FePd2Ni (P4/mmm) | r²SCAN | atomic volume: 13.3 A^3/atom
Rn (P6_3/mmc) | PET-MAD-S 1.6+D3(BJ) (machine-learned potential) | atomic volume: 66.4 A^3/atom
Be2Si2P3Bi (C2) | LDA | atomic volume: 18.3 A^3/atom
GaNb3C2 (P6_3/mmc) | GGA-PBEsol | atomic volume: 13.1 A^3/atom
Sn2Co2Cu (Pmma) | GGA-PBEsol | atomic volume: 14.9 A^3/atom
HgSnSeTe (P63mc), at 3 GPa | LDA | atomic volume: 27.9 A^3/atom
B2 rhodium aluminide (Pm-3m), +0.75% biaxial strain in the (001) plane | LAK | atomic volume: 13.7 A^3/atom
AgZn2GaS2Se2 (Cm) | GGA-PBEsol | atomic volume: 21.8 A^3/atom